Calculated properties

## rhombohedral Mn3AlI7(01-12) in R-3, rhombohedral
r2SCAN+U+rVV10 results
surface energy per unit area: 0.20 J m⁻²

## orthorhombic SnGe2(001) in Imma, orthorhombic
DFT-r2SCAN results
surface energy per unit area: 0.73 J m⁻²

## orthorhombic Rb2PtSe2(110) in Immm, orthorhombic
r2SCAN+rVV10 results
surface energy per unit area: 0.36 J m⁻²

## Zr5O6S4 in I4/mmm, (105) surface
DFT-r2SCAN results
surface energy per unit area: 1.20 J m⁻²